aqueous species Pb(SO4)(OH)(H2O)3⁻, square pyramidal, singlet, ligand bound by 1 sulfuryl O; ligand, in any protonation state: sulfate by B3LYP-D4/C-PCM with 12 explicit outer waters => average bond length between Pb and the ligand's sulfuryl O atoms 2.575 Å, d_avg(Pb–OH) 2.293 Å, average Pb–O_w bond distance 2.683 Å, number of H-bonds donated by the solute to the outer waters 5, hydrogen-bond number N_HB (donor: outer waters, acceptor: solute) 10